- Rh in Fm-3m, in compression along [110], other stresses relaxed: GGA-PBEsol (remark: past the first instability in r2SCAN) true compressive stress at 22% compression 168.2 GPa
- V_Ga near the interface of an Al<sub>2</sub>O<sub>3</sub> layer on the As-terminated In<sub>0.5</sub>Ga<sub>0.5</sub>As(001) surface, 2.4 Å into the In0.5Ga0.5As from interface 2, the lower As-terminated (001) face of In0.5Ga0.5As against Al2O3, at a site bonded to 4 As, Fermi level at the VBM of In0.5Ga0.5As, against α-Ga: HISS (remark: one site in one model; the defect moves or rebonds away from this site; not converged with the cell's size; a hybrid's energy for a metal is a doubtful reference; not checked against measurements) defect formation energy in charge state +3 1.09 eV, defect formation energy in charge state +2 1.84 eV, defect formation energy in charge state -1 3.47 eV
- Hf diffusion along the Σ11 [1-10] symmetric tilt boundary with a (113) boundary plane in fcc Cu: r²SCAN (remark: this method missed its lab check) E(substitutional Hf) − E(most stable Hf state there) 0.00 eV, energy of substitutional Hf paired with an Cu-site vacancy, relative to the lowest-energy Hf state there 0.17 eV
- β-Si<sub>3</sub>N<sub>4</sub>(0001) surface with 6.0 NH<sub>2</sub>/nm² and 6.0 NH/nm², reaction N-Ti(NMe2)3* + N2H4 → N-Ti(NMe2)2(NHNH2)* + HNMe2 (co-reactant's ligand exchange; following N-H* + Ti(NMe2)4 → N-Ti(NMe2)3* + HNMe2; the grafted Ti is bonded to one NH of the surface), 1.50 nm² cell: RPBE//r2SCAN+rVV10 (remark: r2SCAN+rVV10 missed its lab check on barriers) reaction barrier with respect to the adsorbed initial state 0.76 eV, energy of the activated complex with the isolated reactants taken as zero 1.04 eV, reverse energy barrier from the product state before desorption 0.24 eV, overall kinetic barrier (largest E<sub>later</sub> − E<sub>earlier</sub> over all pairs of states, counting desorption) 1.04 eV